WCr2 intermetallic (space group P63/mmc, #194), (10-10) surface plane, d_slab = 8.2 Å by PBEsol → electronic density of states near the Fermi level (within about 0.2 eV) 1.215 states/eV per atom
RhIn2 (space group Fm-3m), (111) surface, 3.6 Å film by PBEsol (remark: doubtful) → electronic density of states near the Fermi level (within about 0.2 eV) 0.627 states/eV per atom
Bi3SbSc4(110) surface (space group P2/c, #13), d_slab = 10.6 Å by r2SCAN+SOC → electronic density of states near the Fermi level (within about 0.2 eV) 0.168 states/eV per atom
Pt8PdAl2 intermetallic (space group C2/m, #12), (100) surface plane, d_slab = 13.3 Å by r2SCAN → electronic density of states near the Fermi level (within about 0.2 eV) 0.684 states/eV per atom
hafnium rhodium carbide Hf2Rh6C (space group Fm-3m, #225), (111) surface plane, d_slab = 18.3 Å by vdW-DF3-opt1 → electronic density of states near the Fermi level (within about 0.2 eV) 0.848 states/eV per atom
ω-Ti(10-11) surface, d_slab = 15.9 Å by HSE06 → electronic density of states near the Fermi level (within about 0.2 eV) 0.617 states/eV per atom
ScRuNiSi2 (space group I-4m2) by PBEsol → electronic density of states near the Fermi level (within about 0.2 eV) 0.467 states/eV per atom, arithmetic mean of the Voigt and Reuss shear moduli 83.97 GPa, E_VRH 216.4 GPa, single-crystal elastic constant C11 253.3 GPa, single-crystal elastic constant C12 140.3 GPa, single-crystal elastic constant C13 112.2 GPa
Pd6Cu5Ge (space group Cmmm), (010) surface, 18.9 Å film by r2SCAN+D3(BJ)-ATM (remark: doubtful) → electronic density of states near the Fermi level (within about 0.2 eV) 0.319 states/eV per atom
chromium manganese silicide CrMn2Si (space group Fm-3m, #225), (110) surface plane, d_slab = 3.9 Å by PBEsol (remark: doubtful) → electronic density of states near the Fermi level (within about 0.2 eV) 0.834 states/eV per atom, degree of spin polarisation around EF -8.32 %, largest atomic spin magnetic moment 1.756 Bohr magnetons
Ti2Pt (space group I4/mmm), (100) surface, 11.0 Å film by MS-PBEl → electronic density of states near the Fermi level (within about 0.2 eV) 0.811 states/eV per atom
hafnium molybdenum germanide HfMoGe (space group Pnma, #62), (001) surface plane, d_slab = 8.3 Å by r2SCAN → electronic density of states near the Fermi level (within about 0.2 eV) 0.580 states/eV per atom
C2Hf4N3Nb(010) surface (space group Cm, #8), d_slab = 9.0 Å by vdW-DF3-opt1 → electronic density of states near the Fermi level (within about 0.2 eV) 0.343 states/eV per atom
Ca2IrZn6 (space group P-3m1), (0001) surface, 6.0 Å film by PBEsol (remark: doubtful) → electronic density of states near the Fermi level (within about 0.2 eV) 0.587 states/eV per atom
Co5NiGa6 intermetallic, (010)-oriented film, approximately 12 Å thick, {110} in cubic notation by mBEEF → electronic density of states near the Fermi level (within about 0.2 eV) 0.462 states/eV per atom, degree of spin polarisation around EF -8.75 %, largest atomic spin magnetic moment 1.359 Bohr magnetons
indium tin telluride In4SnTe5 (space group I4/mmm, #139), (100) surface plane, d_slab = 8.8 Å by optB88-vdW → electronic density of states near the Fermi level (within about 0.2 eV) 0.471 states/eV per atom
Zr5Ru intermetallic (space group P4/mmm, #123), (110) surface plane, d_slab = 9.2 Å by HSE06 → electronic density of states near the Fermi level (within about 0.2 eV) 0.812 states/eV per atom
Zr2Sn intermetallic, (100)-oriented film, thickness ≈ 8 Å, Ge substituted for the outermost Sn by HSE06 → electronic density of states near the Fermi level (within about 0.2 eV) 0.908 states/eV per atom
NbPd intermetallic (space group C2/m, #12), (100) surface plane, d_slab = 13.6 Å by r2SCAN → electronic density of states near the Fermi level (within about 0.2 eV) 0.893 states/eV per atom
ZrMnPt2 intermetallic (space group I-4m2, #119), (100) surface plane, d_slab = 7.8 Å by r2SCAN → electronic density of states near the Fermi level (within about 0.2 eV) 0.641 states/eV per atom, degree of spin polarisation around EF -12.20 %, largest atomic spin magnetic moment 4.145 Bohr magnetons
Pt8Al intermetallic (space group I4/mmm, #139) by SG4 → electronic density of states near the Fermi level (within about 0.2 eV) 0.915 states/eV per atom
Mg4Zn3 intermetallic (space group P63/m, #176), (0001) surface plane, d_slab = 9.2 Å by PBEsol → electronic density of states near the Fermi level (within about 0.2 eV) 0.361 states/eV per atom
Hf2Ni4ZnAl (space group P-3m1), (10-10) surface, 3.5 Å film by r2SCAN+rVV10 (remark: doubtful) → electronic density of states near the Fermi level (within about 0.2 eV) 0.837 states/eV per atom
yttrium niobium carbide Y2Nb2C3 (space group C2/m, #12) by r2SCAN+D3(BJ) → electronic density of states near the Fermi level (within about 0.2 eV) 0.428 states/eV per atom
Sc5Co4Cu intermetallic (space group P4/mmm, #123), (110) surface plane, d_slab = 8.7 Å by HSE12s → electronic density of states near the Fermi level (within about 0.2 eV) 0.570 states/eV per atom